Task: estimate the ωB97M-V//ωB97X-D3(BJ) result for gaseous SbOBr2⁺ (rearranged, cation of: dibromooxoantimony).
Answer: ground-state spin multiplicity 1

Q: What does ωB97M-V//ωB97X-D3(BJ) give for gaseous WOCl⁻ (anion of: chlorooxotungsten) (remark: a ground state's spin is unsure)?
A: The ground-state spin multiplicity is 3.